Calculated properties

We ran a learned potential, Reuss's bound at 300 K, on a structure that the potential relaxed and DFT didn't on Na3GdMn2O6 in P-1, no. 2 and found that its Reuss bulk modulus at 300 K from a machine-learning interatomic potential is 77.5 GPa.

We ran PET-OMat, Reuss's bound at 300 K, on a structure that the potential relaxed and DFT didn't on LaTiOsO6 in C2/m, no. 12 and found that its Reuss bulk modulus at 300 K from a machine-learning interatomic potential is 149.9 GPa.

When Ba(OH)2·H2O in Pm is calculated with PET-MAD, Reuss's bound at 300 K (on a structure that the potential relaxed and DFT didn't), the Reuss bulk modulus at 300 K from a machine-learning interatomic potential is 37 GPa.

When BaAgP in P63/mmc, no. 194 is calculated with a learned potential, Reuss's bound at 300 K, on a structure that the potential relaxed and DFT didn't, the Reuss bulk modulus at 300 K from a machine-learning interatomic potential is 55.1 GPa.

We ran a learned potential, Reuss's bound at 300 K, on a structure that the potential relaxed and DFT didn't on SmTaO4 in P2/c and found that its Reuss bulk modulus at 300 K from a machine-learning interatomic potential is 149.1 GPa.

When HgSc2Se4 in Fd-3m is calculated with a learned potential, Reuss's bound at 300 K, on a structure that the potential relaxed and DFT didn't, the Reuss bulk modulus at 300 K from a machine-learning interatomic potential is 68.5 GPa.

When BaTa2O6 in Fm-3m is calculated with PET-OMAD, Reuss's bound at 300 K (on a structure that the potential relaxed and DFT didn't), the Reuss bulk modulus at 300 K from a machine-learning interatomic potential is 199 GPa.

We ran a learned potential, Reuss's bound at 300 K, on a structure that the potential relaxed and DFT didn't on Tl2HgI4 in P21, no. 4 and found that its Reuss bulk modulus at 300 K from a machine-learning interatomic potential is 12.2 GPa.

We ran a learned potential, Reuss's bound at 300 K, on a structure that the potential relaxed and DFT didn't on ordered BSe0.5S0.5 in R-3m, no. 166 and found that its Reuss bulk modulus at 300 K from a machine-learning interatomic potential is 28.2 GPa.

We ran a learned potential, Reuss's bound at 300 K, on a structure that the potential relaxed and DFT didn't on CsTi2OTe2 in P4/mmm, no. 123 and found that its Reuss bulk modulus at 300 K from a machine-learning interatomic potential is 43.5 GPa.

When MnMo2O7 in R-3, no. 148 is calculated with PET-OMat, Reuss's bound at 300 K (on a structure that the potential relaxed and DFT didn't), the Reuss bulk modulus at 300 K from a machine-learning interatomic potential is 13 GPa.

When Cd3AsI3 in Pmm2, no. 25 is calculated with a learned potential, Reuss's bound at 300 K, on a structure that the potential relaxed and DFT didn't, the Reuss bulk modulus at 300 K from a machine-learning interatomic potential is 18.9 GPa.

We ran a learned potential, Reuss's bound at 300 K, on a structure that the potential relaxed and DFT didn't on LaMgAl2 in Cmcm, no. 63 and found that its Reuss bulk modulus at 300 K from a machine-learning interatomic potential is 57.4 GPa.

When RbKPtC2 in P21/m, no. 11 is calculated with a learned potential, Reuss's bound at 300 K, on a structure that the potential relaxed and DFT didn't, the Reuss bulk modulus at 300 K from a machine-learning interatomic potential is 27.8 GPa.

We ran a learned potential, Reuss's bound at 300 K, on a structure that the potential relaxed and DFT didn't on Mg2CdF6 in P-31m, no. 162 and found that its Reuss bulk modulus at 300 K from a machine-learning interatomic potential is 89.4 GPa.

When Rb5Mn6F17 in Immm, no. 71 is calculated with a learned potential, Reuss's bound at 300 K, on a structure that the potential relaxed and DFT didn't, the Reuss bulk modulus at 300 K from a machine-learning interatomic potential is 61.2 GPa.

We ran PET-MAD, Reuss's bound at 300 K (on a structure that the potential relaxed and DFT didn't) on Lu4AgCu3O12 in Pm and found that its Reuss bulk modulus at 300 K from a machine-learning interatomic potential is 132 GPa.

When CoNbO4 in C2/m, no. 12 is calculated with PET-OMAD, Reuss's bound at 300 K (on a structure that the potential relaxed and DFT didn't), the Reuss bulk modulus at 300 K from a machine-learning interatomic potential is 184 GPa.

We ran a learned potential, Reuss's bound at 300 K, on a structure that the potential relaxed and DFT didn't on YNbO4 in I41/amd, no. 141 and found that its Reuss bulk modulus at 300 K from a machine-learning interatomic potential is 136.6 GPa.

We ran a learned potential, Reuss's bound at 300 K, on a structure that the potential relaxed and DFT didn't on Y3Pt5Al6 in Immm and found that its Reuss bulk modulus at 300 K from a machine-learning interatomic potential is 133.7 GPa.